In$_{2}$RuI$_{8}$ (C2/m, monoclinic) / r2SCAN+rVV10 / m$_{e}$* along b: 0.54 m_0 / m$_{e}$* at 3° from a: 0.66 m_0 / conduction-band effective mass at 3° from the normal to the (001) plane: 2.2 m_0
Li$_{5}$TaO$_{5}$ (C2/m, monoclinic) / r²SCAN / m$_{e}$* along b: 0.56 m_0 / conduction-band effective mass at 29° from the normal to the (001) plane: 1.8 m_0 / m$_{e}$* at 29° from a: 6.1 m_0
BiCdO$_{2}$Cl (P2$_{1}$/m, monoclinic) / r2SCAN+rVV10 / m$_{e}$* at 13° from a: 0.46 m_0 / m$_{e}$* along b: 0.94 m_0 / conduction-band effective mass at 13° from the normal to the (001) plane: 0.96 m_0
Li$_{3}$PbF$_{7}$ (Cm, monoclinic) / r²SCAN / conduction-band effective mass at 7° from the normal to the (001) plane: 0.90 m_0 / m$_{e}$* along b: 1.1 m_0 / m$_{e}$* at 7° from a: 1.2 m_0
Ta4Pt5Ge5 (I-4) / r²SCAN / electron effective mass in the ab plane: 0.88 m_0 / electron effective mass m$_{e}$* along the c direction: 0.35 m_0
C$_{13}$H$_{13}$NOS (P2$_{1}$, monoclinic) / r2SCAN+rVV10 / m$_{e}$* along b: 8.7 m_0 / electron effective mass m$_{e}$* at 2° from c: 16 m_0 / effective electron mass at 2° to the a* axis: 28 m_0
Rb4P2Se6·4H2O (Pnnm) / r²SCAN / electron effective mass m$_{e}$* along the c direction: 0.35 m_0 / m$_{e}$* along b: 0.43 m_0 / a-axis electron effective mass: 2.9 m_0
NaTlWCl6 (P-31c) / r2SCAN+U+rVV10 / electron effective mass in the ab plane: 5.9 m_0
Bi$_{2}$AlTe$_{2}$BrCl$_{4}$ (C2/c, monoclinic) / r2SCAN+rVV10 / m$_{e}$* along b: 0.12 m_0 / electron effective mass m$_{e}$* along the c direction: 0.25 m_0
Cs3Cr2O8H (C2/m) / r²SCAN / electron effective mass m$_{e}$* at 14° from c: 2.5 m_0 / m$_{e}$* along b: 5.1 m_0 / effective electron mass at 14° to the a* axis: 8.7 m_0
Co$_{2}$Ti$_{3}$P$_{6}$TeO$_{24}$ (R3, rhombohedral) / r2SCAN+U / electron effective mass m$_{e}$* along the c direction: 47 m_0
C$_{3}$H$_{3}$N$_{7}$O$_{3}$ (P-1, triclinic) / r2SCAN+rVV10 / effective mass m$_{n}$* for electrons 26° away from [111]: 20 m_0 / effective mass m$_{n}$* for electrons 13° away from [1−10]: 30 m_0 / electron effective mass m$_{e}$* at 19° from c: 44 m_0